Simulation summary

| formula | space group | functional | result |
|---|---|---|---|
| NbOsRbO$_{6}$ | #8 | r²SCAN | shortest Os–O bond length 1.82 Å; shortest Nb–O bond length 1.87 Å; shortest Rb–O bond length 2.99 Å |
| CeSr$_{3}$S$_{7}$ | #44 | r²SCAN+rVV10 | shortest S–S distance 2.08 Å; shortest Ce–S bond length 2.74 Å; shortest Sr–S bond length 3.03 Å |
| Bi$_{4}$Y$_{5}$As | #139 | r²SCAN+rVV10 | shortest Y–As bond length 2.89 Å; shortest Y–Bi bond length 3.08 Å |
| W$_{3}$VB$_{4}$ | #25 | r²SCAN | shortest B–B distance 1.83 Å; shortest V–B bond length 2.26 Å; shortest W–B bond length 2.30 Å |
| Ag$_{2}$Sb$_{2}$S$_{5}$ | #2 | r²SCAN | shortest S–S distance 2.10 Å; shortest Sb–S bond length 2.47 Å; shortest Ag–S bond length 2.52 Å |
| NpAlNaO$_{5}$ | #15 | r²SCAN | shortest Al–O bond length 1.76 Å; shortest Np–O bond length 2.03 Å; shortest Na–O bond length 2.31 Å |
| SnCaSb | #63 | r²SCAN+rVV10 | shortest Sb–Sb distance 3.10 Å; shortest Sn–Sn distance 3.14 Å; shortest Ca–Sb bond length 3.16 Å |
| OsYPO | #129 | r²SCAN | shortest Y–O bond length 2.25 Å; shortest Os–P bond length 2.33 Å |
| Co$_{2}$ScB$_{6}$ | #71 | r²SCAN | shortest B–B distance 1.69 Å; shortest Co–B bond length 1.99 Å; shortest Sc–B bond length 2.52 Å |
| Ga$_{2}$BaGe$_{2}$ | #164 | r²SCAN | shortest Ga–Ge bond length 2.57 Å; shortest Ba–Ge bond length 3.33 Å |
| Ga$_{2}$Zn$_{2}$Ca$_{3}$ | #57 | r²SCAN | shortest Zn–Ga bond length 2.58 Å; shortest Ca–Ga bond length 3.08 Å |
| Ni$_{2}$La$_{3}$Ge$_{7}$ | #65 | r²SCAN | shortest Ni–Ge bond length 2.37 Å; shortest La–Ge bond length 3.05 Å |
| YAgBi2S5 | Cmc21 | r²SCAN+rVV10 | shortest Ag–S bond length 2.43 Å; shortest Bi–S bond length 2.57 Å; shortest Y–S bond length 2.69 Å |
| Li4SnSe4 | Pnma | r²SCAN | shortest Sn–Se bond length 2.52 Å; shortest Li–Se bond length 2.54 Å |
| Pd$_{10}$CaSr | #47 | r²SCAN | shortest Pd–Pd distance 2.66 Å; shortest Ca–Pd bond length 3.04 Å; shortest Sr–Pd bond length 3.12 Å |
| Zn$_{2}$AuY$_{2}$ | #12 | r²SCAN | shortest Zn–Zn distance 2.51 Å; shortest Au–Zn bond length 2.60 Å; shortest Y–Zn bond length 2.96 Å; shortest Y–Au bond length 3.02 Å |